First-principles data

Crystal	Symmetry	Functional	E_form [eV atom⁻¹]
Zn3Ga	#194	PBEsol	0.1
CPN3	#167	HSE06	0.2
Li9Pb7	P4/mmm	r2SCAN	-0.3
BaMgGa	#189	r2SCAN	-0.3
LaNi2Si	#166	r2SCAN	-0.7
K3NaO	#194	r2SCAN+rVV10	-0.7
Ba2SrOI4	#2	r2SCAN	-2.3
YbNiSiF	P4/nmm	r2SCAN	-1.9